crystal, symmetry, case, theory, remark, result
"loss of one H atom from adsorbed SiH4 to the Mo(110) surface, leaving SiH3* and H*, at a (CH3)3CN precoverage of 2.9 per nm²", -, cell cross-section 1.75 nm^2, optB88-vdW//rev-vdW-DF2, the same calculation in rev-vdW-DF2 missed its lab check on clean surfaces' barriers; an adsorbed state may be short-lived, reverse Ea relative to isolated adsorbed products 0.60 eV
InGaZnO4 in the amorphous phase, -, "H atom (neighbours Ga at 1.60 Å (which has 3 O), Ga at 2.12 Å (4 O); nearest O at 2.47 and 2.63 Å) at an O vacancy holding one H (charge -1; as H on metal; the missing O was bonded to 2 In and 1 Ga; nearest metals Ga at 2.1 Å, Ga at 2.3 Å, In at 2.6 Å, In at 2.8 Å and In at 3.5 Å)", HSE06 on r2SCAN geometries, "such values missed their lab check, which had only other elements; a learned potential made the glass; it may ionize in a larger cell; metals trap two of the electrons, and in HSE06 such forms are almost never as stable as charge +1", electric quadrupole coupling constant C_Q of the ²H nucleus 0.075 MHz; EFG asymmetry parameter η 0.09
"initially bare monoclinic HfO2(-111), after replacing 0.8 O per nm² by S", -, 1.31 nm² cell, r2SCAN+rVV10, -, "q_S from Bader charge analysis, averaged over added S with 3 Hf in the first coordination shell -1.23 e; average S–Hf distance for added S with 3 bonded Hf neighbours 2.615 Å"
amorphous HfO2 between TiN(001) electrodes with 5.2 more O per nm², -, Hf atom (bonded to 7 O at 2.07 to 2.24 Å and 1 N at 2.73 Å; bonded to the added O; 2.6 Å into the amorphous HfO2 from the electrode's outer plane) at interstitial O (1.8 Å into the amorphous HfO2 from the electrode's outer plane) in a stack, PBEsol ΔSCF on r2SCAN geometries, "atoms' shifts narrowly missed their lab check; one small model of the interface; the stack has a lower, rebuilt form; includes a wider rearrangement of the stack; atoms move off their sites; the oxide's binding energies are probably too high", "ΔBE (Hf 4f, Fermi-referenced solid minus vacuum-referenced HfF4 gas) -9.05 eV"
the gas-phase reaction InH2(NMe2) → InH3 + MeN=CH2, -, -, transition-state theory on CCSD(T)//PBE0-D3(BJ), not checked against measurements, "log10 of the first-order rate coefficient at the high-pressure limit, in s⁻¹, at 200 °C -2.7; log10 of the first-order rate coefficient at the high-pressure limit, in s⁻¹, at 300 °C 0.1; log10 of the first-order rate coefficient at the high-pressure limit, in s⁻¹, at 400 °C 2.1"
β-Si3N4, P63/m, "Ti migration by the interstitial mechanism, path: the lowest for long-range travel along one line, charge +2", DFT (PBEsol), not checked against measurements, migration barrier 0.66 eV; ΔVm (> 0 if the migration barrier rises under compression) 0.0 Å3
(101) surface of α-cristobalite SiO2 with a single-silanol density of 4.9 nm⁻², -, "O atom (in C7H12HfNO; bonded to H and Hf; accepting an H bond from O, donating an H bond to O) of the adsorbed product of the step O-Hf(C5H5)(NMe2)2* + H2O → O-Hf(C5H5)(NMe2)(OH)* + HNMe2 (earlier: HfCp(NMe2)3 binds at O-H and loses NMe2 as HNMe2), adsorbed at a surface density of 0.61 × 10¹⁴ per cm²", PBEsol ΔSCF on r2SCAN+rVV10 geometries, "its lab check passed, but had no case like this; the product may have lower forms", "EB(O 1s) (adsorbate-free surface E_vac = 0, calibrated to one experimental line) 537.33 eV; binding energy offset of the oxygen 1s photoemission peak from the substrate's own peak -0.61 eV"
the reaction Rh(EtCp)(CO)* → Rh(CO)* + (EtCp)* on Rh(111), -, -, RPBE//rev-vdW-DF2, this method puts whole depositions too far uphill, "reaction energy E_rxn, non-interacting separate adsorbates 0.48 eV"
an isolated pair of neutral Sb and Tl atoms, -, "lowest electronic state found, relative to the separate atoms", scalar-relativistic ωB97M-V, "not checked against measurements; lacks spin-orbit coupling, which matters here", interaction energy at a separation of 2 Å 3.882 eV; interaction energy at a separation of 2.2 Å 0.937 eV; interaction energy at a separation of 2.4 Å -0.563 eV; interaction energy at a separation of 2.6 Å -1.150 eV
aqueous oxidation of the Ge-Ge bond of GeH3-GeH3 (a cluster model of germanium) by H2O2, -, "microsolvated by 3 additional waters, 1 mol/L etchant, concerted oxidation", ωB97M-V/C-PCM//B3LYP-D4, "this method missed its lab check; the change with temperature is unreliable; B3LYP-D4 and ωB97M-V disagree, so the saddle may be misplaced; probably too high, as this functional overestimates saddles with a long O-O bond; ωB97M-V's barriers for Ge and SiGe are far above those from measured etch rates", log10 of the reaction rate per bond in 1/s from the Eyring equation at 80 °C with 1 M etchant -15.6
the gas-phase reaction BiH2(NHtBu) → BiH + tBuNH2, -, -, ωB97M(2)//PBE0-D3(BJ), not checked against measurements; the products need a change of spin, single-step barrier height in enthalpy at 298 K 141.3 kJ/mol
aqueous conversion of [Ti(OH)4(H2O)2] and C4H4O4 into [TiO(C4H2O4)(H2O)3] with elimination of 2 H2O, -, "ligand, in any protonation state: maleate", ωB97M-V/SMD//B3LYP-D4 with 12 explicit outer waters, "not checked against measurements, and ωB97M-V/SMD's mean absolute error on binding constants is 1.8 log units", log K value for the reaction at 25 °C 6.5; ΔrG° at 25 °C -36.9 kJ/mol
reaction Ir(C2H4)2(Cp)* + O* → Ir(C2H4)2* + cyclo[CH(O)CHCHCHCH]* on Ir(111), -, -, harmonic transition-state theory on RPBE//rev-vdW-DF2, "only an estimate, as no saddle converged", "lg(kf/s⁻¹) at 200 °C, site-normalised, unit coverages 1.7; lg(kf/s⁻¹) at 300 °C, site-normalised, unit coverages 3.6; lg(kf/s⁻¹) at 400 °C, site-normalised, unit coverages 4.9; log10(k_rev/s⁻¹) at 300 °C, per site at unit coverages -8.6"
Cl-covered Ge(001)-2×1, -, "reaction GeH4(g) + Cl* → H* + GeH3Cl(g) (exchange with a surface group; the two bonds swap partners) at a surface Ge atom, 2.56 nm² cell", r2SCAN+rVV10, -, d(H–Ge) at the TS (bond formed) 1.64 Å; d(Ge–Cl) at the TS (bond formed) 2.70 Å; TS bond length of the H–Ge bond that is cleaved 1.81 Å; TS bond length of the Ge–Cl bond that is cleaved 2.84 Å; lower bound on the magnitude of the imaginary frequency at the transition state 198 cm^-1
Ruddlesden–Popper (RP) compound Sr2TiO4, -, "(001)-oriented single-domain I4/mmm film, misfit strain um = -0.5%, parent RP axes ordered a ≤ b, 0 K, fixed-strain boundary conditions", DFT (PBEsol), the same calculation in r2SCAN+rVV10 missed its lab check, mean zero-frequency dielectric permittivity ε(0) 53.9; static dielectric constant perpendicular to the film 20.5; static dielectric constant along a 70.6; total (electronic + ionic) dielectric constant along b 70.6; total (ionic + electronic) dielectric constant in the c direction 20.5
"Cu2O(100) with 5.6 bridging OH per nm² (a model of copper's native oxide), carrying the product of Mo(CO)6 → Mo(CO)5* + CO", -, "H2 adsorbed, at a gas pressure of 10 Pa, in a 1.43 nm² simulation cell", transition-state theory on optB88-vdW//r2SCAN+rVV10, not checked against measurements, "base-10 logarithm of the equilibrium fractional coverage of the intact adsorbate at 250 °C, without reactions -6.7"
dissociative ionization of gaseous Te(SH)2 to Te(SH)⁺ + SH + 2e⁻ by electron impact, -, -, B2GP-PLYP-D3(BJ)//ωB97X-D3(BJ), not checked against measurements; a ground state's spin is unsure, thermochemical onset at 0 K 10.60 eV
zinc-blende InAs, F-43m, "vacancy on As's site, charge +1", HSE06 hybrid DFT, a lower structure may have been missed; this charge state may not be the stable one, radial distance r from the vacancy site to each of the 2 nearest In atoms 2.19 Å; distance of the 3rd through 4th nearest indium atoms from the vacant lattice site 3.14 Å
Ge dangling bond bonded to two Si atoms and one Ge atom near the interface between SiO2 and fully relaxed Si0.5Ge0.5(001), -, "d_int = 0.9 Å (in Si0.5Ge0.5, from interface #1)", TASK, one site in one model; the same calculation in HSE06 failed its lab check on Si and SiC, effective correlation energy U_eff at charge state 0 0.83 eV
bare copper(111), -, "reaction IMe → C5H7N2* + H* (by C-H scission; IMe = 1,3-dimethylimidazol-2-ylidene), at a gas pressure of 10 Pa, in a 0.88 nm² simulation cell", transition-state theory on rev-vdW-DF2//r2SCAN+rVV10, this method missed its lab check on sticking probabilities, Arrhenius activation energy for reaction from the adsorbed state (250 °C) 1.00 eV; base-10 logarithm of the unimolecular rate constant from the adsorbed state in s⁻¹ at 250 °C 2.6; log10 of the rate constant of the reverse reaction in s⁻¹ at 250 °C 5.8; lg of the reactive collision probability at the surface at 250 °C -1.3
reaction RuCp2* + O* → Ru(Cp)* + cyclo[CH(O)CHCHCHCH]* on Ru(0001) precovered with 5.0 O per nm², -, cell cross-section 1.59 nm^2, harmonic transition-state theory on rev-vdW-DF2, "this method missed its lab check on clean surfaces' barriers; a lower path, on which other bonds change too, may exist; the barrier may be too low, as DFT didn't follow the whole path; only an estimate, as no saddle converged; may be too fast, as any rise to the separated fragments isn't counted", "lg(kf/s⁻¹) at 200 °C, site-normalised, unit coverages -7.3; lg(kf/s⁻¹) at 300 °C, site-normalised, unit coverages -3.7; lg(kf/s⁻¹) at 400 °C, site-normalised, unit coverages -1.3"
gaseous GeMe3(OSiH3)⁺, -, "doublet, cation of: trimethyl(siloxy)germane", ωB97X-D3(BJ), -, maximum bond angle θ(C-Ge-O) 116 deg
a-InGaZnO (In:Ga:Zn = 1:3:2), -, "O atom (neighbours Ga at 1.84 Å (which has 4 O), Ga at 1.88 Å (5 O), In at 2.17 Å (5 O)), quenched sample no. 7, free of defects", LAK ΔSCF on r2SCAN geometries, not checked against measurements; a learned potential made the glass, XPS chemical shift ΔEb of the O 1s level relative to its mean in the defect-free film 0.33 eV
"polar orthorhombic (Pca2_1) Hf0.5Zr0.5O2, La on 6.25% of cation sites, Ga on 6.25% of cation sites, compensating O vacancies on 3.12% of O sites", -, "σ = 0, one Hf14Zr14La2Ga2O62 SQS supercell, coherent polarization reversal with polar/spacer layer exchange", DFT-LDA, the same calculation in r2SCAN+rVV10 missed its lab check; real films switch at far lower fields, "ideal coercive field from the steepest point of the switching energy profile, forward 9.1 MV/cm; ideal coercive field from the steepest point of the switching energy profile, backward 5.5 MV/cm"